Simulation summary

HSE06+D3 gives CaAgBi intermetallic in P6$_{3}$mc, #186 a volume per atom of 24.8 A^3/atom.
r2SCAN predicts that Sr2GaAsO6 in R-3 has a volume per atom of 11.2 A^3/atom.